With SCAN, we obtain for Cs4Re6Se13 (cesium rhenium selenide) in C2/c (remark: doubtful: it includes the strain energy of another functional's geometry) an E_f of -0.74 eV per atom.
With GGA-PBEsol, we obtain for K substituting for Sr in SrAg2S2 in Fddd (1 in 6) a substitution energy of 2.94 eV.
Calculations on an intermetallic Au3In4Sn2(100) slab in I-4m2 (4.6-Å-thick slab) with r²SCAN+SOC (remark: doubtful: it includes the strain energy of another functional's geometry) yield a specific surface energy of 0.63 J/m².
Calculations on Pb_{In} (site 3 of 7) in In7N3P3As in Cm (substituted fraction x = 1/14) with HSE06 hybrid DFT yield a density of states within about 0.4 eV of the Fermi energy of 0.112 states/eV per atom.
With GGA-PBEsol, we obtain for Ge substituting for Si (site 4 of 7) in Si6C in I-4m2 (4.17% Ge) a density of states within about 0.4 eV of the Fermi energy of 0.065 states/eV per atom.
With HSE06 hybrid DFT, we obtain for an intermetallic Nb6VPt(100) slab in I4/mmm (6.8-Å-thick slab) (remark: doubtful: it includes the strain energy of another functional's geometry) a specific surface energy of 2.48 J/m².
Calculations on a neutral Pt vacancy (site 4 of 5) in NbMoPt14 in P4/mmm (32-atom cell, from the pure elements) with PET-OMAD-S (machine-learned potential) yield a formation energy of 1.71 eV.
Calculations on a CoI2O6(001) slab in P21 (9.3-Å-thick slab) with PET-OMat-S (machine-learned potential) yield a specific surface energy of 0.46 J/m².
With TASK, we obtain for RhNiAl2 in P4/mmm a density of states within about 0.4 eV of the Fermi energy of 0.440 states/eV per atom.
Calculations on a (11-20)-oriented surface of MgZn3Te4 (magnesium zinc telluride) in P3m1 (4.3-Å-thick slab) with GAM yield a valence band maximum below the vacuum level of 5.61 eV.
With HSE06 hybrid DFT, we obtain for La2Pd4Al3Si (lanthanum palladium aluminum silicide) in P-4m2 a density of states within about 0.4 eV of the Fermi energy of 0.489 states/eV per atom.
With HSE06 hybrid DFT, we obtain for an intermetallic VRh(110) slab in P4/mmm (9.5-Å-thick slab) (remark: doubtful: it includes the strain energy of another functional's geometry) a specific surface energy of 2.65 J/m².
Calculations on ScInSe3 (scandium indium selenide) in Cmc21 with rev-vdW-DF2 yield an E_f of -1.06 eV per atom.
Calculations on a (100)-oriented surface of In2AlSb3 (indium aluminum antimonide) in Pmmn (12.5-Å-thick slab) with HSE06 hybrid DFT yield a theoretical energy gap of 0.00 eV.
With r2SCAN meta-GGA, we obtain for RhMn2NiSe8 in C2/m (remark: not the ground state) a density of states within about 0.4 eV of the Fermi energy of 0.361 states/eV per atom, a spin polarisation near the Fermi level of 17.12 % and a largest local magnetic moment (spin contribution) of 3.321 μB.
With MS1, we obtain for neutral V_{Sn} (site 2 of 3) in intermetallic Mg4Pd2Sn5 in P2/m (supercell of 33 atoms) a density of states within about 0.4 eV of the Fermi energy of 0.357 states/eV per atom.